| crystal | theory | remark | hole barrier [eV] |
|---|---|---|---|
| crystalline Hf<sub>3</sub>Tl/amorphous Al<sub>2</sub>O<sub>3</sub> | r2SCAN with HSE06 band edges | a learned potential made the glass; doubtful | 4.641 |